Relaxed structures from a DFT study of Al(CH3)2Cl adsorbed on Al-terminated Al3Ti(110) precovered with 17.9 Ti per nm²

They can include metastable forms and reference structures, such as a clean host or a free molecule. Learned potentials proposed many of the starting structures, and made any amorphous part.

A slab (Al67C2ClH6Ti43), relaxed in rev-vdW-DF2 with the first 48 atoms held:
119
Lattice="10.842 0 0 -2.7105 12.9145 0 0 0 27.5" pbc="T T F"
Al 1.355 2.152 6
Al 4.066 2.152 6
Al 6.776 2.152 6
Al 9.487 2.152 6
Al -1.355 6.457 6
Al 1.355 6.457 6
Al 4.066 6.457 6
Al 6.776 6.457 6
Al -1.355 10.762 6
Al 1.355 10.762 6
Al 4.066 10.762 6
Al 6.776 10.762 6
Al 0 0 7.355
Ti 2.711 0 7.355
Al 5.421 0 7.355
Ti 8.132 0 7.355
Ti 0 4.305 7.355
Al 2.71 4.305 7.355
Ti 5.421 4.305 7.355
Al 8.132 4.305 7.355
Al 0 8.61 7.355
Ti 2.711 8.61 7.355
Al 5.421 8.61 7.355
Ti 8.131 8.61 7.355
Al 1.355 2.152 8.71
Al 4.066 2.152 8.71
Al 6.776 2.152 8.71
Al 9.487 2.152 8.71
Al -1.355 6.457 8.71
Al 1.355 6.457 8.71
Al 4.066 6.457 8.71
Al 6.776 6.457 8.71
Al -1.355 10.762 8.71
Al 1.355 10.762 8.71
Al 4.066 10.762 8.71
Al 6.776 10.762 8.71
Ti 0 0 10.066
Al 2.711 0 10.066
Ti 5.421 0 10.066
Al 8.132 0 10.066
Al 0 4.305 10.066
Ti 2.71 4.305 10.066
Al 5.421 4.305 10.066
Ti 8.132 4.305 10.066
Ti 0 8.61 10.066
Al 2.711 8.61 10.066
Ti 5.421 8.61 10.066
Al 8.131 8.61 10.066
Al 4.061 2.143 11.414
Al 6.783 2.145 11.373
Al 9.497 2.151 11.396
Al -1.354 6.467 11.445
Al 1.349 6.462 11.417
Al 4.057 6.46 11.396
Al 6.776 6.467 11.427
Al -1.351 10.759 11.433
Al 1.362 10.759 11.447
Al 6.772 10.763 11.442
Al 1.355 2.152 11.457
Al 4.063 10.759 11.486
Ti 8.141 0.006 12.74
Al 2.704 4.295 12.746
Ti 5.426 4.3 12.682
Al 8.139 4.317 12.725
Ti 2.709 0.008 12.814
Ti -0.004 4.322 12.766
Al -0.002 8.617 12.776
Ti 2.707 8.597 12.77
Al 5.411 8.626 12.792
Ti 8.123 8.598 12.766
Al -2.705 12.896 12.754
Al 2.721 12.894 12.773
Al 6.751 2.187 14.041
Al 4 2.193 14.145
Al 9.568 2.162 14.089
Al 4.112 6.392 14.099
Al 6.814 6.373 14.219
Al 1.315 6.459 14.152
Al -1.345 10.755 14.204
Al 1.412 10.785 14.181
Al 6.72 10.762 14.197
Al 1.374 2.172 14.308
Al 9.471 6.48 14.294
Al 4.066 10.801 15.073
Ti 8.218 4.098 15.407
Ti 5.442 4.207 15.43
Ti 5.304 0.234 15.489
Ti 8.123 0.334 15.494
Ti 2.684 4.445 15.492
Ti 5.491 8.423 15.516
Ti 0.031 8.665 15.534
Ti -2.665 12.877 15.462
Ti -0.022 4.354 15.647
Ti 2.809 8.261 15.606
Ti 8.109 8.664 15.609
Ti 0.006 12.74 15.754
Ti 9.64 2.034 16.883
Ti 6.76 2.328 16.861
Ti 3.921 2.386 16.921
Ti 4.332 6.298 16.899
Ti 1.721 10.603 16.904
Ti 7.079 5.824 17.017
Ti 1.289 6.515 16.965
Ti -1.59 10.659 17.046
Ti 6.573 11.118 16.975
Ti 1.434 2.602 17.054
Ti -1.393 6.736 17.115
Ti 4.245 9.579 17.546
Ti 3.908 12.216 17.494
Al 6.746 8.428 17.888
C 8.047 11.263 18.805
H -2.118 12.128 18.951
Cl 8.269 6.048 19.183
H 7.072 11.578 19.236
H 8.402 10.433 19.453
C 5.788 8.746 19.665
H 4.764 9.193 19.706
H 5.693 7.767 20.164
H 6.385 9.401 20.32

A slab (Al67C2ClH6Ti43), relaxed in rev-vdW-DF2 with the first 48 atoms held:
119
Lattice="10.842 0 0 -2.7105 12.9145 0 0 0 27.5" pbc="T T F"
Al 1.355 2.152 6
Al 4.066 2.152 6
Al 6.776 2.152 6
Al 9.487 2.152 6
Al -1.355 6.457 6
Al 1.355 6.457 6
Al 4.066 6.457 6
Al 6.776 6.457 6
Al -1.355 10.762 6
Al 1.355 10.762 6
Al 4.066 10.762 6
Al 6.776 10.762 6
Al 0 0 7.355
Ti 2.711 0 7.355
Al 5.421 0 7.355
Ti 8.132 0 7.355
Ti 0 4.305 7.355
Al 2.71 4.305 7.355
Ti 5.421 4.305 7.355
Al 8.132 4.305 7.355
Al 0 8.61 7.355
Ti 2.711 8.61 7.355
Al 5.421 8.61 7.355
Ti 8.131 8.61 7.355
Al 1.355 2.152 8.71
Al 4.066 2.152 8.71
Al 6.776 2.152 8.71
Al 9.487 2.152 8.71
Al -1.355 6.457 8.71
Al 1.355 6.457 8.71
Al 4.066 6.457 8.71
Al 6.776 6.457 8.71
Al -1.355 10.762 8.71
Al 1.355 10.762 8.71
Al 4.066 10.762 8.71
Al 6.776 10.762 8.71
Ti 0 0 10.066
Al 2.711 0 10.066
Ti 5.421 0 10.066
Al 8.132 0 10.066
Al 0 4.305 10.066
Ti 2.71 4.305 10.066
Al 5.421 4.305 10.066
Ti 8.132 4.305 10.066
Ti 0 8.61 10.066
Al 2.711 8.61 10.066
Ti 5.421 8.61 10.066
Al 8.131 8.61 10.066
Al 4.061 2.145 11.412
Al 6.785 2.15 11.372
Al 9.496 2.156 11.398
Al -1.354 6.467 11.446
Al 1.347 6.459 11.422
Al 4.056 6.459 11.397
Al 6.776 6.467 11.429
Al -1.352 10.758 11.428
Al 1.363 10.757 11.447
Al 6.771 10.763 11.443
Al 1.355 2.152 11.454
Al 4.065 10.759 11.488
Ti 8.142 0.011 12.737
Ti 5.424 4.302 12.678
Al 8.139 4.325 12.723
Al -2.703 12.91 12.737
Ti 2.716 0 12.784
Ti -0.002 4.319 12.798
Al 2.702 4.296 12.761
Al -0.004 8.608 12.777
Ti 2.705 8.594 12.761
Al 5.407 8.619 12.797
Ti 8.121 8.599 12.767
Al 2.726 12.895 12.783
Al 6.753 2.21 14.035
Al 3.99 2.182 14.139
Al 9.565 2.168 14.1
Al 4.09 6.381 14.104
Al 6.804 6.362 14.222
Al 1.307 6.455 14.164
Al -1.35 10.755 14.191
Al 1.423 10.772 14.182
Al 6.703 10.758 14.201
Al 1.368 2.158 14.295
Al 9.47 6.473 14.296
Al 4.06 10.8 15.106
Ti 8.248 4.131 15.405
Ti 5.395 4.196 15.431
Ti 8.132 12.894 15.442
Ti 5.338 0.278 15.501
Ti 8.079 0.349 15.487
Ti 2.623 4.439 15.51
Ti 5.484 8.414 15.528
Ti 0.008 8.672 15.538
Ti 2.8 8.284 15.582
Ti 8.094 8.668 15.61
Ti -0.009 4.393 15.737
Ti 0.023 12.771 15.694
Ti 9.597 1.936 16.905
Ti 6.756 2.35 16.859
Ti 3.886 2.363 16.906
Ti 4.297 6.288 16.885
Ti 1.711 10.568 16.918
Ti 1.313 1.822 17.031
Ti 7.043 5.822 17.008
Ti 1.301 6.607 16.981
Ti -1.632 10.77 17.019
Ti 6.542 11.127 16.997
Ti -1.415 6.751 17.111
Ti 3.879 12.225 17.508
Ti 4.228 9.566 17.559
Al 6.739 8.439 17.901
C 7.998 11.242 18.839
H -2.023 11.983 18.978
Cl 8.216 6.082 19.177
H 7.093 11.771 19.21
H 8.179 10.412 19.547
C 5.751 8.708 19.673
H 4.715 9.13 19.707
H 5.67 7.718 20.152
H 6.322 9.363 20.351

A slab (Al67C2ClH6Ti43), relaxed in rev-vdW-DF2 with the first 48 atoms held:
119
Lattice="10.842 0 0 -2.7105 12.9145 0 0 0 27.5" pbc="T T F"
Al 1.355 2.152 6
Al 4.066 2.152 6
Al 6.776 2.152 6
Al 9.487 2.152 6
Al -1.355 6.457 6
Al 1.355 6.457 6
Al 4.066 6.457 6
Al 6.776 6.457 6
Al -1.355 10.762 6
Al 1.355 10.762 6
Al 4.066 10.762 6
Al 6.776 10.762 6
Al 0 0 7.355
Ti 2.711 0 7.355
Al 5.421 0 7.355
Ti 8.132 0 7.355
Ti 0 4.305 7.355
Al 2.71 4.305 7.355
Ti 5.421 4.305 7.355
Al 8.132 4.305 7.355
Al 0 8.61 7.355
Ti 2.711 8.61 7.355
Al 5.421 8.61 7.355
Ti 8.131 8.61 7.355
Al 1.355 2.152 8.71
Al 4.066 2.152 8.71
Al 6.776 2.152 8.71
Al 9.487 2.152 8.71
Al -1.355 6.457 8.71
Al 1.355 6.457 8.71
Al 4.066 6.457 8.71
Al 6.776 6.457 8.71
Al -1.355 10.762 8.71
Al 1.355 10.762 8.71
Al 4.066 10.762 8.71
Al 6.776 10.762 8.71
Ti 0 0 10.066
Al 2.711 0 10.066
Ti 5.421 0 10.066
Al 8.132 0 10.066
Al 0 4.305 10.066
Ti 2.71 4.305 10.066
Al 5.421 4.305 10.066
Ti 8.132 4.305 10.066
Ti 0 8.61 10.066
Al 2.711 8.61 10.066
Ti 5.421 8.61 10.066
Al 8.131 8.61 10.066
Al 1.355 2.148 11.418
Al 6.778 2.172 11.432
Al 9.488 2.158 11.427
Al 6.779 6.446 11.436
Al 1.347 6.458 11.421
Al 4.068 6.451 11.437
Al -1.358 10.762 11.419
Al 1.353 10.761 11.407
Al 4.069 10.758 11.407
Al 6.776 10.755 11.435
Al 4.068 2.157 11.452
Al 9.482 6.457 11.472
Al 5.425 0.027 12.737
Al 2.704 4.3 12.709
Ti 2.704 8.616 12.709
Ti 0.008 12.908 12.731
Ti 5.413 12.91 12.732
Al 0.001 0.001 12.753
Ti 0.002 4.297 12.805
Ti 5.403 4.305 12.813
Al 8.134 4.307 12.778
Al -0.01 8.604 12.778
Al 5.419 8.574 12.758
Ti 8.124 8.624 12.768
Al 4.118 10.729 14.139
Al 1.395 10.758 14.135
Al 1.377 2.115 14.159
Al 6.746 2.197 14.205
Al 9.487 2.15 14.177
Al 6.788 6.412 14.183
Al 1.326 6.478 14.156
Al -1.339 10.783 14.158
Al 6.807 10.788 14.226
Al 4.061 2.149 14.328
Al 4.063 6.437 14.261
Al -1.355 6.461 14.348
Ti 2.594 4.321 15.327
Ti 2.824 12.837 15.424
Ti 0.048 0.042 15.504
Ti 8.144 0.023 15.513
Ti 8.169 4.23 15.507
Ti 5.543 8.571 15.484
Ti 0.038 8.736 15.541
Ti 2.76 8.65 15.459
Ti 0.101 12.785 15.542
Ti 0.047 4.073 15.742
Ti 8.183 8.71 15.653
Ti 5.341 4.352 15.89
Ti 1.617 2.123 16.928
Ti 1.396 6.437 16.895
Ti 7.011 6.468 16.877
Ti -1.361 10.868 16.927
Ti 1.662 10.909 16.944
Ti 9.442 1.88 16.97
Ti 6.842 2.41 17.039
Ti 4.241 10.287 16.973
Ti 6.779 11.148 17.019
Ti 4.319 1.638 17.131
Ti -1.217 6.922 17.071
Ti 4.035 6.862 17.091
Al 3.236 4.442 17.762
H 6.236 4.735 17.781
Ti 3.985 12.774 17.805
C 5.28 5.277 18.221
H 5.573 6.356 18.514
C 2.588 6.223 18.954
H 1.538 6.61 19.057
Cl 2.957 2.535 19.189
H 5.242 4.788 19.214
H 3.245 7.079 19.245
H 2.666 5.526 19.813

A slab (Al67C2ClH6Ti43), relaxed in rev-vdW-DF2 with the first 48 atoms held:
119
Lattice="10.842 0 0 -2.7105 12.9145 0 0 0 27.5" pbc="T T F"
Al 1.355 2.152 6
Al 4.066 2.152 6
Al 6.776 2.152 6
Al 9.487 2.152 6
Al -1.355 6.457 6
Al 1.355 6.457 6
Al 4.066 6.457 6
Al 6.776 6.457 6
Al -1.355 10.762 6
Al 1.355 10.762 6
Al 4.066 10.762 6
Al 6.776 10.762 6
Al 0 0 7.355
Ti 2.711 0 7.355
Al 5.421 0 7.355
Ti 8.132 0 7.355
Ti 0 4.305 7.355
Al 2.71 4.305 7.355
Ti 5.421 4.305 7.355
Al 8.132 4.305 7.355
Al 0 8.61 7.355
Ti 2.711 8.61 7.355
Al 5.421 8.61 7.355
Ti 8.131 8.61 7.355
Al 1.355 2.152 8.71
Al 4.066 2.152 8.71
Al 6.776 2.152 8.71
Al 9.487 2.152 8.71
Al -1.355 6.457 8.71
Al 1.355 6.457 8.71
Al 4.066 6.457 8.71
Al 6.776 6.457 8.71
Al -1.355 10.762 8.71
Al 1.355 10.762 8.71
Al 4.066 10.762 8.71
Al 6.776 10.762 8.71
Ti 0 0 10.066
Al 2.711 0 10.066
Ti 5.421 0 10.066
Al 8.132 0 10.066
Al 0 4.305 10.066
Ti 2.71 4.305 10.066
Al 5.421 4.305 10.066
Ti 8.132 4.305 10.066
Ti 0 8.61 10.066
Al 2.711 8.61 10.066
Ti 5.421 8.61 10.066
Al 8.131 8.61 10.066
Al 4.063 2.143 11.416
Al 6.783 2.154 11.372
Al 9.498 2.16 11.403
Al -1.353 6.464 11.434
Al 1.346 6.459 11.421
Al 4.052 6.459 11.402
Al 6.775 6.464 11.419
Al -1.352 10.763 11.426
Al 6.767 10.764 11.431
Al 1.358 2.151 11.46
Al 1.367 10.758 11.453
Al 4.07 10.75 11.503
Al 0.007 0.01 12.747
Ti 8.148 0.024 12.705
Ti 5.419 4.307 12.683
Al 8.137 4.326 12.729
Ti 8.118 8.601 12.728
Ti -0.003 4.312 12.806
Al 2.696 4.296 12.761
Al -0.007 8.618 12.766
Ti 2.705 8.591 12.769
Al 5.406 8.591 12.827
Ti 0.008 12.909 12.798
Al 2.734 12.891 12.792
Al 6.72 2.239 14.039
Al 3.972 2.186 14.14
Al 9.548 2.182 14.125
Al 4.075 6.377 14.118
Al 6.669 10.758 14.145
Al 6.8 6.36 14.19
Al 1.297 6.452 14.162
Al 9.476 6.456 14.25
Al -1.36 10.763 14.197
Al 1.423 10.776 14.203
Al 1.351 2.139 14.324
Al 4.049 10.745 15.176
Ti 8.009 0.346 15.415
Ti 8.21 4.175 15.431
Ti 5.282 0.261 15.513
Ti 5.353 4.215 15.453
Ti 2.573 4.434 15.503
Ti -0.008 8.676 15.517
Ti 8.081 8.671 15.48
Ti 8.093 12.855 15.466
Ti 2.779 8.271 15.599
Ti 5.506 8.345 15.625
Ti -0.016 12.786 15.732
Ti -0.047 4.381 15.78
Ti 9.505 1.829 16.937
Ti 3.823 2.344 16.898
Ti 6.736 2.355 16.864
Ti 4.168 6.232 16.913
Ti 1.673 10.534 16.937
Ti 6.383 11.248 16.854
Ti 6.908 5.982 16.976
Ti 1.241 6.646 16.966
Ti 9.367 6.766 17.023
Ti 1.201 1.763 17.064
Ti -1.621 10.45 17.081
Ti 3.914 12.2 17.492
Ti 4.345 9.442 17.684
Al 7.063 8.777 17.991
H -1.259 9.823 19.112
C 8.482 10.058 19.144
Cl 8.053 6.55 19.159
H 8.369 11.159 19.259
H 4.65 8.206 19.479
C 5.55 8.874 19.543
H 5.225 9.864 19.928
H 8.15 9.619 20.095
H 6.142 8.41 20.346

A slab (Al67C2ClH6Ti43), relaxed in rev-vdW-DF2 with the first 48 atoms held:
119
Lattice="10.842 0 0 -2.7105 12.9145 0 0 0 27.5" pbc="T T F"
Al 1.355 2.152 6
Al 4.066 2.152 6
Al 6.776 2.152 6
Al 9.487 2.152 6
Al -1.355 6.457 6
Al 1.355 6.457 6
Al 4.066 6.457 6
Al 6.776 6.457 6
Al -1.355 10.762 6
Al 1.355 10.762 6
Al 4.066 10.762 6
Al 6.776 10.762 6
Al 0 0 7.355
Ti 2.711 0 7.355
Al 5.421 0 7.355
Ti 8.132 0 7.355
Ti 0 4.305 7.355
Al 2.71 4.305 7.355
Ti 5.421 4.305 7.355
Al 8.132 4.305 7.355
Al 0 8.61 7.355
Ti 2.711 8.61 7.355
Al 5.421 8.61 7.355
Ti 8.131 8.61 7.355
Al 1.355 2.152 8.71
Al 4.066 2.152 8.71
Al 6.776 2.152 8.71
Al 9.487 2.152 8.71
Al -1.355 6.457 8.71
Al 1.355 6.457 8.71
Al 4.066 6.457 8.71
Al 6.776 6.457 8.71
Al -1.355 10.762 8.71
Al 1.355 10.762 8.71
Al 4.066 10.762 8.71
Al 6.776 10.762 8.71
Ti 0 0 10.066
Al 2.711 0 10.066
Ti 5.421 0 10.066
Al 8.132 0 10.066
Al 0 4.305 10.066
Ti 2.71 4.305 10.066
Al 5.421 4.305 10.066
Ti 8.132 4.305 10.066
Ti 0 8.61 10.066
Al 2.711 8.61 10.066
Ti 5.421 8.61 10.066
Al 8.131 8.61 10.066
Al 1.352 2.141 11.433
Al 4.068 2.143 11.42
Al 6.787 2.155 11.404
Al 9.495 2.156 11.422
Al 1.347 6.451 11.433
Al 4.055 6.455 11.391
Al 6.774 6.463 11.423
Al 9.485 6.457 11.44
Al -1.359 10.761 11.412
Al 1.365 10.764 11.421
Al 6.764 10.765 11.446
Al 4.064 10.774 11.5
Al 2.701 4.272 12.717
Ti 5.411 4.311 12.698
Al -0.006 8.6 12.743
Ti 2.693 8.59 12.722
Al 0.007 0.001 12.761
Al 5.449 0.025 12.807
Ti 8.145 0.019 12.776
Ti 0.006 4.315 12.793
Al 8.139 4.324 12.759
Al 5.393 8.621 12.792
Ti 8.117 8.599 12.762
Ti 0.017 12.91 12.761
Al 6.766 2.252 14.117
Al 4.072 6.391 14.093
Al -1.377 10.745 14.131
Al 1.473 10.773 14.124
Al 1.377 2.108 14.245
Al 4.036 2.192 14.188
Al 9.55 2.196 14.162
Al 6.831 6.407 14.174
Al -1.359 6.475 14.247
Al 6.727 10.739 14.181
Al 1.307 6.463 14.266
Al 4.123 10.832 15.059
Ti 2.689 4.327 15.385
Ti 2.782 8.432 15.439
Ti 8.238 4.225 15.508
Ti 5.42 4.36 15.485
Ti 5.474 8.358 15.522
Ti 0 8.743 15.453
Ti 8.134 12.856 15.499
Ti 5.367 0.259 15.568
Ti 8.114 0.377 15.575
Ti 8.085 8.638 15.618
Ti 0.031 12.652 15.573
Ti 0.042 4.263 15.683
Ti 6.725 2.384 16.914
Ti 3.933 6.215 16.93
Ti 6.819 6.311 16.947
Ti 1.708 10.595 16.869
Ti -1.392 10.746 16.892
Ti 6.433 10.916 16.916
Ti 1.5 1.822 17.047
Ti 9.658 2.115 17.001
Ti 3.941 2.475 17.007
Ti -1.176 6.707 17.023
Ti 1.32 7.187 17.278
Ti 4.138 9.425 17.448
Ti 4.026 12.1 17.517
Al 1.657 4.548 17.756
C -0.305 7.221 19
H -1.322 7.698 19.012
C 2.641 5.893 19.087
H 3.761 5.984 19.093
Cl 2.746 2.177 19.174
H 0.34 8.02 19.42
H 2.249 6.836 19.51
H -0.332 6.39 19.725
H 2.48 5.156 19.901

A slab (Al66Ti43), relaxed in rev-vdW-DF2 with the first 48 atoms held:
109
Lattice="10.842 0 0 -2.7105 12.9145 0 0 0 27.5" pbc="T T F"
Al 1.355 2.152 6
Al 4.066 2.152 6
Al 6.776 2.152 6
Al 9.487 2.152 6
Al -1.355 6.457 6
Al 1.355 6.457 6
Al 4.066 6.457 6
Al 6.776 6.457 6
Al -1.355 10.762 6
Al 1.355 10.762 6
Al 4.066 10.762 6
Al 6.776 10.762 6
Al 0 0 7.355
Ti 2.711 0 7.355
Al 5.421 0 7.355
Ti 8.132 0 7.355
Ti 0 4.305 7.355
Al 2.71 4.305 7.355
Ti 5.421 4.305 7.355
Al 8.132 4.305 7.355
Al 0 8.61 7.355
Ti 2.711 8.61 7.355
Al 5.421 8.61 7.355
Ti 8.131 8.61 7.355
Al 1.355 2.152 8.71
Al 4.066 2.152 8.71
Al 6.776 2.152 8.71
Al 9.487 2.152 8.71
Al -1.355 6.457 8.71
Al 1.355 6.457 8.71
Al 4.066 6.457 8.71
Al 6.776 6.457 8.71
Al -1.355 10.762 8.71
Al 1.355 10.762 8.71
Al 4.066 10.762 8.71
Al 6.776 10.762 8.71
Ti 0 0 10.066
Al 2.711 0 10.066
Ti 5.421 0 10.066
Al 8.132 0 10.066
Al 0 4.305 10.066
Ti 2.71 4.305 10.066
Al 5.421 4.305 10.066
Ti 8.132 4.305 10.066
Ti 0 8.61 10.066
Al 2.711 8.61 10.066
Ti 5.421 8.61 10.066
Al 8.131 8.61 10.066
Al 1.355 2.146 11.445
Al 4.065 2.147 11.42
Al 6.787 2.157 11.393
Al 9.496 2.157 11.419
Al -1.356 6.462 11.447
Al 1.345 6.451 11.42
Al 4.054 6.452 11.392
Al 6.776 6.462 11.419
Al -1.355 10.762 11.42
Al 1.364 10.763 11.438
Al 6.766 10.761 11.439
Al 4.065 10.762 11.499
Ti 8.146 0.018 12.738
Ti 5.42 4.305 12.688
Ti 2.694 8.591 12.738
Al 0.007 0.002 12.751
Ti 2.726 0.003 12.764
Al 5.448 0.009 12.799
Ti 0 4.303 12.817
Al 2.698 4.279 12.75
Al 8.143 4.328 12.75
Al -0.009 8.603 12.75
Al 5.392 8.602 12.799
Ti 8.114 8.607 12.765
Al 6.767 2.248 14.09
Al 4.072 6.361 14.089
Al 4.016 2.208 14.164
Al 9.554 2.179 14.171
Al 1.284 6.428 14.172
Al 6.826 6.402 14.159
Al 6.69 10.737 14.167
Al -1.356 10.763 14.156
Al 1.441 10.787 14.165
Al 1.367 2.125 14.274
Al 9.472 6.485 14.28
Al 4.066 10.76 15.1
Ti 5.372 0.278 15.544
Ti 8.075 0.307 15.494
Ti 8.258 4.226 15.48
Ti 5.42 4.31 15.475
Ti 2.584 4.381 15.48
Ti 2.765 8.299 15.489
Ti 5.47 8.324 15.541
Ti 0.011 8.701 15.48
Ti 8.121 12.825 15.483
Ti 8.09 8.722 15.642
Ti 0.042 12.804 15.634
Ti 0.003 4.299 15.806
Ti 3.93 2.384 16.917
Ti 6.776 2.374 16.896
Ti 4.056 6.24 16.896
Ti 6.923 6.239 16.909
Ti 1.718 10.593 16.905
Ti -1.354 10.763 16.923
Ti 6.413 10.935 16.911
Ti 1.288 1.754 17.018
Ti 9.572 1.789 17
Ti 1.267 6.832 17.005
Ti -1.28 6.863 17.024
Ti 4.117 9.414 17.506
Ti 4.013 12.096 17.51
